Calculated properties

At the HSE06-D3(BJ)//r²SCAN+rVV10 level, the reaction CH2* → CH* + H* (decomposition of an adsorbed fragment; the group's H moves to a surface Si atom that is two bonds from its site) bridging the two atoms of one dimer (Si and Si) on otherwise clean 2×1 surface of fully strained Si<sub>0.5</sub>Ge<sub>0.5</sub>(001) on Si, in-plane strain −2.0% (2.36 nm² surface cell) (remark: not checked against measurements; one random arrangement of the alloy) shows a ΔE<sub>rxn</sub> of 0.61 eV and a reaction energy to the product, at the best site found of 0.55 eV.
At the DFT-r2SCAN level, Bi on Si's site in Si2N2O [Cmc21] (in its lowest form at each charge) (remark: not checked against measurements) shows an algebraically smallest eigenvalue of P<sub>ij</sub>, the elastic dipole tensor, in the +1 charge state with E<sub>F</sub> at the valence-band edge (positive if the crystal expands) of 4.9 eV, a median eigenvalue of P<sub>ij</sub> for q = +1 and E<sub>F</sub> = E<sub>v</sub> (positive = lattice expansion) of 7.5 eV and a maximum eigenvalue of the elastic dipole tensor P<sub>ij</sub> for q = +1 and E<sub>F</sub> = E<sub>VBM</sub> (positive = expansive) of 10.9 eV.
At the PBEsol on HSE06 geometries level, an interstitial platinum atom in 4H-carborundum (4H polytype, charge +1, spin 1/2, about C1 symmetry, nucleus: Pt with 3 C at 1.93 to 2.18 Å and 4 Si at 2.14 to 2.53 Å, part of the defect, 1.93 Å from the atom with the most spin) (remark: transition-metal guests' couplings missed their lab check; the orbital term is left out, and may be large) shows an anisotropic ¹⁹⁵Pt hyperfine coupling constant b (A∥ = a + 2b) of -85.4 MHz.
According to DFT-PBEsol, the band of the Hf-O stretch of O bonded to Hf and In (mixed with the motion of the slab's own bonds; one mode per cell) at the reacting site after the step Hf-O-H* + InMe3 → Hf-O-InMe2* + CH4 (earlier: HfCl4 binds at O-H and loses Cl as HCl, then H2O replaces the grafted group's Cl with OH, releasing HCl (three times)) on alpha-cristobalite SiO<sub>2</sub> (101) surface carrying 4.9 × 10¹⁴ single silanols/cm² (cell area 1.6 nm²) (remark: not checked against measurements; noisy force constants; the product may have lower forms; less sure, as it couples to atoms that were held; rough, from few k-points) has a total in-plane IR intensity per cell (both components added) of 230 km/mol.
According to r²SCAN+rVV10 on rev-vdW-DF2 geometries, an ordered monolayer of the phosphonic acid C11H26NO3P (R-PO(OH)2 → RPO3H* + ½ H2, R = 11-aminoundecyl) on pristine Rh(111) (coverage 3.22 molecules nm⁻², 1 per surface cell) (remark: not checked against measurements) has a monolayer formation energy per molecule from the uncoated substrate and the vapor (negative values favorable) of -2.66 eV and a bare-surface work function Φ<sub>0</sub> of 5.26 eV.
At the r²SCAN+rVV10 level, H<sub>2</sub>O<sub>2</sub> on bare wurtzite-structured ZnO(10-10) (associative (non-dissociative) adsorption at 0.75 nm⁻²) shows a total Bader charge summed over the adsorbate atoms, net of nuclear charge of -0.02 e and an E<sub>vac</sub>(after adsorption) − E<sub>vac</sub>(before adsorption) of 0.05 eV.
At the PBEsol on HSE06 geometries level, gallium-site iron complexed with gallium-site magnesium in gallium(III) nitride (charge -1, spin 5/2, about Cs symmetry, nucleus: Ga with 4 N at 1.91 to 1.96 Å, 3.16 Å from the atom with the most spin, mean of 2 alike) shows a ⁶⁹Ga quadrupole coupling constant of -8.31 MHz and a site spin magnetisation (Voronoi-cell integration) of 0.019 electrons.
According to DFT-r2SCAN, sulfur-site nitrogen complexed with an interstitial hydrogen atom in 2H-tungsten disulphide (2H polytype, at the measured lattice, charge 0, C3v symmetry, atom: the defect's N, with 1 H and 3 W as neighbours) has a maximum eigenvalue of the atom's 3×3 on-site Hessian block (all other atoms frozen) of 60.4 eV/Å², a self-force constant along the middle principal axis with the rest of the lattice frozen of 18.0 eV/Å² and an on-site force constant along the softest direction (all other atoms fixed) of 17.8 eV/Å².
At the ωB97X-D3(BJ) level, TS(SiH<sub>2</sub>I<sub>2</sub> + SiHCl<sub>3</sub> → SiH<sub>2</sub>ISiCl<sub>3</sub> + HI, gas-phase silylation) (singlet PES) shows a magnitude of the imaginary wavenumber of 786 cm^-1, a length of the additional Si-H bond between the two reactants of 1.66 Å, a Si–H Mayer BO (additional inter-reactant bond) of 0.33, a length of the additional I-Si bond between the two reactants of 3.77 Å, an I–Si Mayer BO (additional inter-reactant bond) of 0.12 and a Hirshfeld charge of the first reactant fragment of -0.16 e.
According to PBE0-D3(BJ)//ωB97X-D3(BJ), the gas-phase dissociative electron attachment e⁻ + CoCp(PF3) → CoCp + PF3⁻ (remark: not checked against measurements) has a thermodynamic threshold (T = 0 K) of 2.10 eV.
At the DD-r²SCAN level, hafnium-site niobium complexed with an interstitial hydrogen atom in monoclinic hafnium dioxide [P2<sub>1</sub>/c] (total magnetic moment 1 μB for q = +1 and 0 μB for q = 0, metastable configuration at q = +1) (remark: a lower electronic state was found; one vibration describes it poorly; such barriers missed their lab check, and real ones can be far lower) shows a classical barrier for electron capture at charge state +1 (configuration-coordinate diagram) of 0.00 eV and a nonradiative electron capture barrier in the Marcus approximation, charge state +1 before capture of 0.00 eV.
According to DD-PBE0, N on O's site in amorphous In-Ga-Zn oxide (In:Ga:Zn = 2:3:1) (at an O site originally bonded to Ga at 1.98 Å, In at 2.14 Å, In at 2.20 Å, In at 2.28 Å) (remark: a learned potential made the glass; not checked against measurements, and a related check on crystals missed; a single hole may be bound too weakly; one site in one model) has a (1+/0) charge transition level below the CBM of -0.01 eV and a (1+/0) charge transition level above the VBM of 3.49 eV.
At the DFT-r2SCAN level, gallium diffusing by the vacancy mechanism in dititanium nitride [P4<sub>2</sub>/mnm] (substitutional on the Ti site, paired with V_Ti) (remark: not checked against measurements; the host rearranges differently round the pair and the lone vacancy) shows an impurity–vacancy binding energy (positive if attractive) of 0.49 eV.
According to DFT-r2SCAN, the 36 Zn atoms in amorphous oxide with a metal composition of In:Ga:Zn = 5:1:6 (defect-free, melt-quenched sample 7) (remark: not checked against measurements; a learned potential made the glass) has an initial-state σ(ΔE<sub>B</sub>) of Zn 1s across atoms of 0.26 eV, an initial-state min(E<sub>B</sub>) − ⟨E<sub>B</sub>⟩ for Zn 1s of -0.68 eV and a maximum ΔE<sub>B</sub>(Zn 1s) (initial-state, relative to the atoms' mean) of 0.60 eV.
According to rev-vdW-DF2 on r²SCAN+rVV10 geometries, the reaction Sn-O + HF → Sn-F + H-O of one molecule with one Sn-O bond in ZnSnO<sub>3</sub> in non-crystalline form (attack on the Sn of one SnO5 unit, at a 2.03 Å bond selected for a low-lying product, leaving O shared by 3 Sn at 114° and 144° to that bond) (remark: the same calculation in r2SCAN+rVV10 missed its lab check on reaction energies; a learned potential made the glass; other bonds change too; the search is unsure in glasses with a metal; the molecule splits at another bond first; the attacked bond doesn't fully break) has a Δ<sub>r</sub>E relative to the infinitely separated molecule and glass, negative if exoergic of -0.70 eV.
According to ωB97M-V/SMD//B3LYP-D4, the transition state in the aqueous oxidation of the Ge-Si bond of Ge(SiH3)2(OH)-SiH3 (a cluster model of SiGe) by H2SO5 (3 further explicit waters, etchant at 1 mol/L, its parts already together, one-step oxidation; at this point: Ge-O forms, Si-O forms, Ge-Si breaks, O-O breaks and 2 H transfers) has a Ge-Si Wiberg bond order (bond to the leaving group) of 0.75, an IAO atomic charge at the Ge centre of 0.19 e, an IAO atomic charge on the departing Si atom of 0.69 e and a forming-bond Ge–O Wiberg index of 0.12.